First-principles data

| formula | symmetry | system | measured | method | remark | result |
|---|---|---|---|---|---|---|
| CF2(ads) on C-precovered Ru(0001) with an C areal density of 3.9 × 10^14 cm⁻² | - | 1.02 nm² cell | - | rev-vdW-DF2 | this method missed its lab check on clean surfaces; the search may have missed a lower arrangement of the layer | ΔEf (vs. HF(g), CH4(g), H2(g)) 2.02 eV; ΔΔE_ads vs. clean surface (positive = weaker binding) 0.07 eV |
| diffusion of the interstitial O along the Σ3 (111)[1-10] symmetric tilt grain boundary in CsCl-type NiAl | - | - | - | DFT (r2SCAN) | not checked against measurements | migration energy barrier in the [1-10] direction 1.06 eV; migration energy barrier in the [11-2] direction 1.06 eV; excess migration barrier over bulk for the easiest direction 1.00 eV; migration barrier in the easiest direction minus the bulk's, plus the segregation energy -0.42 eV |
| am-In2O3 | - | random O atom, defect-free | - | r2SCAN with a full core hole | such values missed their lab check; a learned potential made the glass | O K-edge onset (σ = 0.25 Mb, 1 eV broadening, calibrated to expt. ZnO peak, avg. of 32 sites) 531.51 eV; lowest O K-edge XAS onset energy among 32 sites (at a cross section of 0.25 Mb, broadened by 1 eV, aligned to the experimental ZnO peak) 531.03 eV; photon energy at which the O K-edge absorption cross-section rises to 0.25 Mb (highest of 32 sites, 1 eV broadening, calibrated on the experimental ZnO peak) 531.97 eV; variability (1 SD) of the O K-edge absorption threshold across 32 sites 0.27 eV; photon energy at which the O K-edge absorption cross-section rises to 0.25 Mb (mean of the 13 sites where the absorber is bonded to 3 In, 1 eV broadening, calibrated on the experimental ZnO peak) 531.28 eV; photon energy at which the O K-edge absorption cross-section rises to 0.25 Mb (mean of the 19 sites where the absorber is bonded to 4 In, 1 eV broadening, calibrated on the experimental ZnO peak) 531.67 eV |
| dissociation of HfH2F into HfHF and H in the gas phase | - | - | - | ωB97M-V//ωB97X-D3(BJ) | not checked against measurements; a structure keeps a stray imaginary mode; spin-contaminated | bond dissociation energy at 0 K 3.17 eV |
| bare Mo(110) surface | - | inhibitor layer of methanesulfonic acid (bound by MeSO3H → CH3SO3* + ½ H2), 1.54 nm² cell | - | rev-vdW-DF2//r2SCAN+rVV10 | r2SCAN+rVV10 missed its lab check on layers' densities and losses | saturation uptake per unit area, until sites run out or further molecules gain over 2.0 eV less than the first 5.9 molecules per nm² |
| α-cristobalite SiO2(101) with 4.9 single silanols per nm² | - | surface O atom (bonded to H, and to C of the adsorbate; accepting an H bond from O, donating an H bond to O; 1.0 Å above the adsorbate-free surface's top heavy atom) beside reacted C2H2 (turned into C2H3O (with OH from the slab, on Si)), coverage 0.61 per nm² | - | HSE06 ΔSCF on r2SCAN+rVV10 geometries | its lab check passed, but had no case like this; other products may be lower | binding energy Eb of the oxygen 1s level with respect to the vacuum level of the surface without adsorbates (calibrated to one measured line) 538.98 eV; O 1s binding energy shift relative to the substrate peak 1.03 eV |
| one V atom on free-standing monolayer 1H-WS2 with one W vacancy | - | - | - | HSE06+rVV10 on r2SCAN+rVV10 geometries | not checked against measurements; a trap on the path costs more to leave; leaving the opening costs more | energy barrier for passing through the monolayer from the landing site 0.00 eV |
| single gas-phase pair of neutral Cd and Re atoms | - | lowest electronic state found | - | scalar-relativistic r2SCAN | - | highest occupied orbital eigenvalue εH at 0.9 Å -4.83 eV; highest occupied orbital eigenvalue εH at 1 Å -5.01 eV; highest occupied orbital eigenvalue εH at 1.1 Å -5.14 eV; highest occupied orbital eigenvalue εH at 1.2 Å -5.10 eV; highest occupied orbital eigenvalue εH at 1.3 Å -4.97 eV; highest occupied orbital eigenvalue εH at 1.4 Å -4.41 eV |
| amorphous ternary oxide containing indium and zinc in a mole ratio of 1 to 3 | - | Zn atom (bonded to 3 O; 3.03 Å from the defect) at interstitial H (charge +1; as a hydroxyl; nearest metals Zn at 2.3 Å, In at 2.5 Å, Zn at 2.7 Å, Zn at 2.7 Å and Zn at 2.8 Å) | - | DFT (r2SCAN) | not checked against measurements; a learned potential made the glass; includes a lasting rearrangement of the glass; without the cell's charged background, about 0.2 eV higher per unit of positive charge; with the core hole its sign may differ | Zn 1s binding energy shift in the initial-state approximation, relative to the Zn mean in the pristine film 0.57 eV; initial-state ΔBE(Zn 1s) vs. the same atom without the defect 0.01 eV |
| alpha-pentatantalum trisilicide | - | - | formation enthalpy = -334.7 kJ/mol (tetragonal, 298 K) | RPBE//rev-vdW-DF2 | - | formation energy from the elements -0.60 eV per atom |
| β-gallium oxide | - | Au_Ga, on the 4i site with 6 O neighbours at a mean 2.00 Å | - | hybrid DFT (HSE06) | - | nearest-neighbour distance dNN of Au (neighbour: O), charge -1 2.08 Å; off-center displacement of Au (charge state -1) 0.04 Å; nearest-neighbour distance dNN of Au (neighbour: O), charge -2 2.02 Å; off-center displacement of Au (charge state -2) 1.05 Å |
| single gas-phase pair of neutral Al and Mn atoms | - | lowest electronic state found, classical scattering by the repulsive part of the potential, by centre-of-mass energy | - | scalar-relativistic CCSD(T) | not checked against measurements; less sure, as one determinant describes the pair poorly | momentum-transport cross section for collisions at 100 eV 2.98 Å²; momentum-transport cross section for collisions at 300 eV 1.73 Å²; momentum-transport cross section for collisions at 1000 eV 0.790 Å²; momentum-transport cross section for collisions at 3000 eV 0.359 Å² |
| the aqueous cleavage of the Hf-O bond of Hf(OH)3-OAl(OH)2(H2O) (a cluster model of doped or mixed HfO2) by HF2⁻ | - | 3 further explicit waters, etchant at 1 mol/L, a path on which the metal first binds the new group | - | ωB97M-V/C-PCM//B3LYP-D4 | this method missed its lab check; the change with temperature is unreliable; the metal has fewer neighbors than in many solids, so may react far more easily than its film; the metal may hold too few waters; ωB97M-V's barriers on metals are below measured ones; forms with a further bridge, which can be much lower, were left out | log10(k_Eyring/s⁻¹) per bond at 80 °C with 1 mol/L etchant 2.1 |
| amorphous Al2O3 with 7.2 OH per nm² | - | reaction [C2H3O2]* + Ru(tmm)(CO)3 → [C2H3O2]Ru(tmm)(CO)2* + CO (Ru(tmm)(CO)3 = tricarbonyl(trimethylenemethane)ruthenium) at a full inhibitor layer of acetic acid (bound by AcOH + OH* → C2H3O2* + H2O; 5.4 per nm²), less one molecule per cell,, 1.11 nm² cell, gas at 10 Pa | - | transition-state theory on ωB97M-V//r2SCAN+rVV10 | not checked against measurements; an unconfirmed saddle; one patch of a glass that a learned potential made; the reference layer relaxed to a lower form; the slab has a lower form; with estimated vibrations | log10 of the net rate per site in s⁻¹ at 150 °C, ignoring competing reactions -16.7; log10 of the net rate per site in s⁻¹ at 250 °C, ignoring competing reactions -13.8; log10 of the net rate per site in s⁻¹ at 350 °C, ignoring competing reactions -11.8 |
| beta-silicon nitride | P6_3/m | La_Si, charge -1, La relaxed off the site, like an interstitial beside a vacancy | - | hybrid DFT (HSE06) | its small supercell probably lowers the symmetry | on-site IFC of La (softest axis) 9.4 eV/Å²; on-site IFC of La (intermediate axis) 14.9 eV/Å²; on-site force constant of La along the stiffest direction 28.0 eV/Å² |
| dicobalt hexacarbonyl tert-butylacetylene adsorbed on 4H-SiC(0001), with one H on each top Si atom | - | coverage 0.64 per nm², intact | - | r2SCAN+rVV10 | - | closest nonbonded H···H contact between adsorbate and surface 2.16 Å |
| tantalum (Ta) | Im-3m | freestanding (110) thin film (t = 0.7 nm), 3 atomic layers, with 6.5 O atoms/nm² adsorbed in an ordered layer on the top face | - | PBEsol on rescaled r2SCAN geometries | - | DOS at EF per conductor atom 1.27 states/(eV atom) |
| cluster of 4 W atoms on the bare monoclinic HfO2(-111) surface | - | lowest form found, unreacted with the surface | - | DFT-PBEsol | the same calculation in r2SCAN+rVV10 missed its lab check | energy per atom above the bulk-metal reference 3.23 eV; average binding energy per atom of the supported cluster, free-atom reference (positive = bound) 5.92 eV |
| an isolated pair of neutral Cu and Cs atoms | - | lowest electronic state found | - | scalar-relativistic r2SCAN | - | highest occupied orbital eigenvalue εH at 1.4 Å -3.10 eV; highest occupied orbital eigenvalue εH at 1.5 Å -3.08 eV; highest occupied orbital eigenvalue εH at 1.6 Å -3.08 eV; highest occupied orbital eigenvalue εH at 1.8 Å -3.13 eV; highest occupied orbital eigenvalue εH at 2 Å -3.22 eV; highest occupied orbital eigenvalue εH at 2.2 Å -3.32 eV |
| P21/c ZrO2 with 6.25% of the cations replaced by Gd, charge-balanced by O vacancies at 1.56% site concentration | - | clamped to the polar phase's (001) plane at +1% biaxial strain, in its own lowest orientation, one quasi-random Zr30Gd2O63 cell | - | HSE06 on r2SCAN+rVV10 geometries | not checked against measurements | film energy relative to the polar orthorhombic phase (Pca2_1) film -46.6 meV per formula unit |
| Si | Fd-3m | ordered alloy with Al on 1 of 16 Si sites, neutral Si15Al cell of symmetry F-43m, in tension along [111], other stresses relaxed | - | DFT (r2SCAN) | - | transverse strain perpendicular to the loading direction and to [1-10] at 15% tensile strain -2.2 %; transverse strain perpendicular to the loading direction and to [1-10] at 17.5% tensile strain -2.3 %; transverse strain perpendicular to the loading direction and to [1-10] at 18.8% tensile strain -2.4 %; transverse strain perpendicular to the loading direction and to [1-10] at 20% tensile strain -2.5 %; transverse strain perpendicular to the loading direction and to [1-10] at 21.2% tensile strain -2.6 %; transverse strain perpendicular to the loading direction and to [1-10] at 22.5% tensile strain -2.6 % |
| second intermediate in the aqueous cleavage of the Ti-O bond of Ti(OH)2F-OTi(OH)3 (a cluster model of TiO2) by H2O2 (keeping its O-O bond) | - | 3 further explicit waters, etchant at 1 mol/L, a path on which the metal first binds the new group; at this point: with the bond whole and a new group other than water on the metal | - | ωB97M-V/SMD//B3LYP-D4 | - | Ti-O Wiberg bond order (bond to the leaving group) 1.04; IAO partial charge of the central Ti 1.55 e; IAO charge on the leaving O -0.75 e |
| gas-phase protolysis Ni(CH2CHCH2)Cp + HCOOH → Ni(HCOO)Cp + CH3CHCH2 | - | - | - | PBE0-D3(BJ)//ωB97X-D3(BJ) | the same calculation in ωB97M-V missed its lab check on activation energies; spin-contaminated; part of the path wasn't followed, so the barrier may be higher | enthalpy of the singlet transition state relative to the separated reactants at 298 K 42.2 kJ/mol |
| Re3Ge7 | Cmcm | r2SCAN structure, axes a < b < c | - | LAK + Boltzmann transport with a constant mean free path | the same calculation in r2SCAN missed its lab check; so anisotropic that a polycrystal's value can lie far from the mean | effective carrier density derived from the magnitude of the averaged Hall coefficient at 295 K 0.239 ×10²² cm⁻³; carrier Hall mobility normalised to a mean free path of 1 nm at 295 K 3.32 cm²/Vs |